Calculated properties

* silanol-terminated SiO2(101) in the α-cristobalite structure, α_OH = 4.9 OH/nm² (single silanols only), reaction O-SiMe3* + WF6 → O-WF5* + SiMe3F (inhibitor's displacement; following O-H* + SiMe3(NMe2) → O-SiMe3* + HNMe2; the grafted Si is bonded to one O of the surface), 1.63 nm² surface cell: r2SCAN+rVV10 bond distance of the new W-O bond in the product state 1.83 angstrom
* a-HfO2 (6.7 OH/nm²), N atom (bonded to 2 C and Zr; one of 2 alike) of intact adsorbed ZrCp(NMe2)3, surface concentration Γ = 0.84 nm⁻²: r2SCAN+rVV10 (remark: one small patch, and a learned potential made the glass; a bond of the surface opens) nitrogen–carbon bond length 1.45 angstrom, nitrogen–zirconium bond length 2.11 angstrom, z coordinate relative to the highest non-hydrogen atom of the slab without adsorbate 3.8 angstrom
* 4H-SiC [P63mc], Cr on Si's site, on the 2b site with 4 C neighbours at a mean 1.89 Å: G₀W₀@r2SCAN + r2SCAN relaxation energies (remark: less sure for a partly filled d or f shell; a charge may not be stable; the host's gap may be too narrow; not converged with the cell's size; not checked against measurements) trap level E_t − E_v (2+/+) 0.22 eV
* gaseous GaMe(nBu)⁺, singlet, cation of: butyl(methyl)gallium: ωB97X-D3(BJ) E_ZPE 4.338 eV